{"compound": "AZTS (Ag2ZnSnS4)", "space_group": "#121", "method": "r2SCAN+rVV10", "computed bandgap [eV]": 0.65}
{"compound": "Ga5AlAs6", "space_group": "C222", "method": "PET-OMat-S (machine-learned potential)", "elastic Debye temperature θD [K]": 327.4}
{"compound": "NiAgSn", "space_group": "I4/mmm", "method": "r2SCAN+rVV10", "V/N [Å³/atom]": 17.2}
{"compound": "Cd3HgS3Te", "space_group": "Cm", "method": "r2SCAN+D3(BJ)-ATM", "effective mass of electrons [m₀]": 0.10}